Simulation summary

CH(ads) on Ir(100) | rev-vdW-DF2 | minimum bond length from adsorbed-species carbon to surface iridium 2.15 Å | C-H bond length of the adsorbed species 1.10 Å
indium phosphide (InP) in F-43m, periodically ordered alloy containing 1 Y_In per 8 In lattice sites, electrically neutral F-43m cell of In7YP8, tensile test along [111], fully relaxed apart from the imposed strain | RPBE | true tensile stress at 1% strain 0.78 GPa | true tensile stress at 2.5% strain 1.96 GPa | true tensile stress at 5% strain 3.84 GPa | true tensile stress at 7.5% strain 5.56 GPa | true tensile stress at 10% strain 6.97 GPa | true tensile stress at 12.5% strain 7.92 GPa
Si(100)-(2×1):H with one H bonded to each Si of every dimer, band of the antisymmetric C-H stretch of CH3 bonded to C (the higher in wavenumber of 2 such; 4 modes per cell) at the reacting site after the step Si-H* + Ir(acac)3 → Si-Ir(acac)2* + Hacac, in-plane cell area of 1.2 nm² | DFT-PBEsol (remark: the product may have lower forms) | avg. bond length (stretching bonds) 1.100 Å
a-InGaZnO4 (cooling rate 270 K/ps), In atom (neighbours O at 2.06, 2.06 and 2.11 Å; H at 2.32 Å; nearest metal Ga at 2.72 Å; 2.11 Å from the defect) with the most spin in its sphere at an O vacancy holding one H (charge 0; as H on metal; the missing O was bonded to 2 In and 1 Ga; nearest metals In at 2.0 Å, In at 2.1 Å, Ga at 2.2 Å, Ga at 3.4 Å and In at 3.5 Å) | DFT-r2SCAN (remark: not checked against measurements; a learned potential made the glass; the structure isn't a minimum in HSE06; this method's Ga and In couplings were 30 to 70% too small in two measured radicals; the isotropic part lacks core polarization; this form is never the stable one in HSE06) | isotropic part of the ¹¹⁵In hyperfine tensor 2884 MHz | principal hyperfine parameter Aii of ¹¹⁵In (smallest in magnitude) 2795 MHz | principal value of A(¹¹⁵In) with the second-largest magnitude 2803 MHz | ¹¹⁵In hyperfine interaction along the principal axis of strongest coupling 3053 MHz
wurtzite GaN in P63mc, B on Ga's site next to Sc on Ga's site, in its lowest form at each charge | DFT-r2SCAN (remark: one charge would lose its carrier to a band; not checked against measurements) | (+1/0) donor level above the valence band -0.02 eV | rate of change with pressure of ET − EV for the (+1/0) level -43 meV/GPa | pressure coefficient of EC − ε(+1/0) 79 meV/GPa
amorphous In-Ga oxide (In:Ga = 1:2), Ga atom (bonded to 4 O; 3.16 Å from the defect) at interstitial H (charge +1; as a hydroxyl; nearest metals In at 2.5 Å, In at 2.5 Å, In at 2.7 Å, Ga at 2.7 Å and Ga at 2.7 Å) | DFT-r2SCAN (remark: such values missed their lab check; a learned potential made the glass) | ⁷¹Ga NMR quadrupolar coupling parameter C_Q 10.4 MHz | electric field gradient asymmetry parameter 0.39
amorphous In-Ga-Zn-O (In:Ga:Zn = 2:3:1), O atom (bonded to 2 In and 1 Ga; 3.51 Å from the defect) at an O vacancy (charge +2; the missing O was bonded to 1 In, 1 Ga and 1 Zn; nearest metals Zn at 1.7 Å, Ga at 1.9 Å, In at 2.3 Å, Ga at 3.5 Å and Ga at 3.8 Å) | LAK on r2SCAN geometries (remark: such values missed their lab check; a learned potential made the glass) | oxygen-17 quadrupolar coupling C_Q 4.48 MHz
gaseous Ru(EtCp)(CO), name: carbonyl(ethylcyclopentadienyl)ruthenium | G0W0@ωB97X-D3(BJ)//ωB97X-D3(BJ) (remark: not checked against measurements) | binding energy of the occupied level numbered 13 from the HOMO, degenerate sets counted once 14.4 eV | binding energy of the occupied level numbered 14 from the HOMO, degenerate sets counted once 14.6 eV | binding energy of the occupied level numbered 15 from the HOMO, degenerate sets counted once 14.7 eV | binding energy of the occupied level numbered 16 from the HOMO, degenerate sets counted once 15.6 eV | binding energy of the occupied level numbered 17 from the HOMO, degenerate sets counted once 16.9 eV | binding energy of the occupied level numbered 18 from the HOMO, degenerate sets counted once 17.8 eV